{"formula": "ordered AlP₀.₂As₀.₈", "sg": "I-4", "case": "biaxial ε_∥ = -3%, (001) plane", "xc": "DFT (PBEsol)", "strain energy per atom [meV/atom]": 15.02, "average in-plane stress (tensile positive) [GPa]": -3.666}
{"formula": "Sc5Al3N8", "sg": "Pm", "case": "-2.4% biaxial strain in the (001) plane, other dimensions held", "xc": "PET-OMat-S (machine-learned potential)", "strain energy per atom [meV/atom]": 21.13, "average in-plane stress (tensile positive) [GPa]": -14.34}